Computed values

Hf$_{3}$NbO (Pm-3m), V$_\text{O}^{0}$ defect, at the O-rich extreme | r²SCAN | formation energy 6.07 eV
Ca4Al2Si2O11 (C2), neutral O vacancy, site 4c at 0.17 0.95 0.52, O-rich | r²SCAN | formation energy 5.74 eV
MgNi$_{2}$Bi$_{4}$ (Cmcm), V$_\text{Mg}^{0}$ defect, at the Mg-rich extreme | r2SCAN+rVV10 | formation energy 1.22 eV
silicon dicarbodiimide (Pn-3m), V$_\text{C}^{0}$ defect, at the C-rich extreme | r²SCAN | formation energy 3.20 eV
Ba$_{3}$FeN$_{3}$ (P6$_{3}$/m), V$_\text{Fe}^{0}$ defect, at the Fe-rich extreme | r²SCAN | formation energy 3.42 eV
Ca$_{2}$AuZn$_{4}$Si$_{3}$ (P-4m2), V$_\text{Si}^{0}$ defect, 1b lattice site, (x, y, z) = (0.5, 0.5, 0), Si-rich chemical potential limit | r²SCAN (remark: ends as Zn on Si's site beside a vacancy of Zn) | formation energy 0.75 eV
Mo$_{3}$S$_{4}$ (P-1), V$_\text{Mo}^{0}$ defect, Mo-rich chemical potentials, position 2i, (x, y, z) = (0.29, 0.5, 0.01) | r²SCAN | formation energy -0.04 eV
ordered CdTe$_{0.2}$S$_{0.8}$ (I-4m2), V$_\text{Te}^{0}$ defect, at the Te-rich extreme | r2SCAN+rVV10 | formation energy 2.31 eV
hafnium oxide phosphate (Cmce), V$_\text{O}^{0}$ defect, 8f (0, 0.06, 0.62), under oxygen-rich growth conditions | r²SCAN | formation energy 4.82 eV
CrVMoO7 (P-1), neutral Mo vacancy, Mo-rich | r2SCAN+U | formation energy 9.57 eV
Ag$_{2}$CdSnSe$_{2}$S$_{2}$ (Fmm2), V$_\text{Se}^{0}$ defect, at the Se-rich extreme | r2SCAN+rVV10 | formation energy 1.58 eV
Sc2Se2S (C2/m), neutral Sc vacancy, site 2d at 0 0.5 0.5, Sc-rich | r²SCAN | formation energy 7.48 eV
Co$_{21}$Ge$_{2}$B$_{6}$ (Fm-3m), V$_\text{Co}^{0}$ defect, Wyckoff 4a, (x, y, z) = (0, 0, 0), Co-rich chemical potentials | r²SCAN | formation energy 0.92 eV
Sr3Al2Ge4 (C2/m), neutral Al vacancy, Al-rich | r²SCAN | formation energy 1.79 eV
TaNb$_{2}$O$_{6}$ (P4$_{2}$/mnm), V$_\text{O}^{0}$ defect, 8j, frac. coords. 0.3 0.3 0.34, μ_O at the O-rich limit | r²SCAN | formation energy 5.51 eV
VRhAs (Pnma), v$_\text{V}^{0}$ defect, at the V-rich extreme | r²SCAN | formation energy 1.20 eV
L12 TiRh$_{3}$, V$_\text{Ti}^{0}$ defect, at the Ti-rich extreme | r²SCAN | formation energy 4.83 eV
gamma-yttrium pyrosilicate, V$_\text{Si}^{0}$ defect, at the Si-rich extreme | r²SCAN | formation energy 14.02 eV
o-lithium borohydride, V$_\text{H}^{0}$ defect, Wyckoff position 8d at (0.21, 0.03, 0.42), in the H-rich limit | r²SCAN | formation energy 1.89 eV
thiospinel CuIr$_{2}$S$_{4}$, V$_\text{Cu}^{0}$ defect, at the Cu-rich extreme | r²SCAN | formation energy 1.52 eV
FeGa5 (I4/mcm), neutral Fe vacancy, Fe-rich | r²SCAN | formation energy 1.02 eV
A15 Nb$_{3}$Si, V$_\text{Si}^{0}$ defect, at the Si-rich extreme | r²SCAN (remark: ends as Nb on Si's site beside a vacancy of Nb) | formation energy 3.46 eV
Nb$_{4}$O$_{5}$ (P4$_{2}$/nmc), V$_\text{Nb}^{0}$ defect, at the Nb-rich extreme | r²SCAN | formation energy 4.15 eV
Sr$_{2}$GaMoO$_{6}$ (P2$_{1}$/c), V$_\text{O}^{0}$ defect, 4e site (0.29, -0.0, 0.25), under O-rich conditions | r2SCAN+U | formation energy 4.61 eV
Co$_{3}$NiSi$_{8}$ (Pm-3m), V$_\text{Co}^{0}$ defect, at the Co-rich extreme | r²SCAN | formation energy 2.44 eV
Heusler YAu$_{2}$In (Fm-3m), V$_\text{In}^{0}$ defect, at the In-rich extreme | r²SCAN (remark: ends as Au on In's site beside a vacancy of Au) | formation energy 1.16 eV
Sr2YGaTe5 (Cmc21), neutral Y vacancy, Y-rich | r2SCAN+rVV10 | formation energy 6.42 eV
Sr$_{3}$SeF$_{3}$ (R-3), V$_\text{Se}^{0}$ defect, at the Se-rich extreme | r²SCAN | formation energy 5.03 eV
Hf$_{5}$Te$_{4}$ (I4/m), V$_\text{Hf}^{0}$ defect, Wyckoff site 8h, x = 0.31, y = 0.37, z = 0, hafnium-rich growth | r²SCAN | formation energy 0.96 eV
SrAu$_{2}$In$_{2}$ (Pnma), V$_\text{Sr}^{0}$ defect, at the Sr-rich extreme | r²SCAN | formation energy 3.23 eV
Ba$_{2}$YGaS$_{5}$ (P-1), V$_\text{Ga}^{0}$ defect, at the Ga-rich extreme | r2SCAN+rVV10 | formation energy 4.41 eV
vanadium diarsenide (C2/m), v$_\text{As}^{0}$ defect, As-rich chemical potentials, position 4i, (x, y, z) = (0.15, 0, 0.53) | r²SCAN | formation energy 1.98 eV